Computed values

With HSE06 + SOC, we obtain for ZnSe/In0.3125Al0.25Ga0.4375As, pseudomorphic on Ge(110) (remark: this method failed a lab check: barrier for electrons) an E_c(second layer) - E_c(first layer) of -0.000833 eV.
With r²SCAN, we obtain for Ni3Mo on amorphous SiO2 (remark: a learned potential made the glass) a metal gate effective work function of 4.38 eV, a vacuum work function of the electrode cleaved from the insulator of 4.49 eV and a rigid work of separation of 0.749 J m⁻².
Calculations on a film of a-Al0.5Sr0.5O0.91N0.23 on GaN with r2SCAN with hybrid band edges (remark: a learned potential made the glass) yield a valence band offset (barrier for holes) of -0.489 eV.
With r2SCAN+rVV10 with HSE06 band edges, we obtain for monolayer phosphorene on Cu(111) (remark: this method failed a lab check: a barrier's change between two contacts, against spectra) a φ_Bn of 0.443 eV and a φ_Bp of 1.07 eV.
Calculations on I4/mmm SrGa4(101) on P63/mmc Ta4AlC3(0001) with r2SCAN+rVV10 yield an interfacial work of separation of 3.28 J m⁻², a minimum atom–atom distance between film and substrate of 2.58 Å and a contact potential of -0.712 eV.
With r2SCAN+rVV10, we obtain for MoS2 monolayer in contact with NbC(100) an unrelaxed W_sep of 0.739 J m⁻², a height of the monolayer above the substrate surface of 2.95 Å, a contact work function of 3.70 eV and a vacuum level (VL) shift due to the added sheet of 0.721 eV.
With r2SCAN+rVV10, we obtain for MgGeAs2(110) on GeS(100) an interfacial work of separation of 0.343 J m⁻², a minimum atom–atom distance between film and substrate of 2.76 Å and an interface dipole of 0.0856 eV.
With r2SCAN+rVV10 with HSE06 band edges, we obtain for a film of HoNiSb(110) on Ge(110), coincidence cell 2 (remark: 4f levels left out) an E_v(film) - E_v(substrate) of -0.371 eV and an E_c(film) - E_c(substrate) of -0.628 eV.
Calculations on c-BN(100) on Ba3SiO5(001) with r2SCAN+rVV10 yield an interfacial work of separation of 2.47 J m⁻², a minimum atom–atom distance between film and substrate of 1.43 Å and an interface dipole of 5.78 eV.
With r2SCAN+rVV10, we obtain for Pm-3m Fe4N(100) on Pm-3m SrTiO3(100) (remark: this method failed a lab check: work of separation) an interfacial work of separation of 3.23 J m⁻².
Calculations on CuAl2(110) on Mg(0001) with r2SCAN+rVV10 yield an interfacial work of separation of 1.64 J m⁻², a minimum atom–atom distance between film and substrate of 2.66 Å and a contact potential of 0.525 eV.
With r2SCAN+rVV10, we obtain for I4/mmm Mn2Au(001) on F-43m SiC(110) (remark: this method failed a lab check: work of separation) an interfacial work of separation of 3.01 J m⁻².